Within DFT (r2SCAN), MgZnS₂ [No. 8] is found to have a heat of formation of -1.31 eV atom⁻¹.

Within DFT (r2SCAN), a SrPtCuAl₅(010) slab [No. 44] (18.2 Å film) is found to have a vacuum work function of 3.91 eV.

Ti substituting for Ta (TiTa) (site 1 of 2) in Ta₃AlB₈ [No. 191] (1 in 12) was studied in HSE12s, where its near-Fermi-level density of states (DOS, window half-width ≈ 0.4 eV) equals 0.218 states/eV per atom.

a Ti₄Fe₂As₃(010) slab [No. 38] (5.5 Å film) was studied in DFT (PBEsol), where its γ_surf equals 2.27 J/m^2.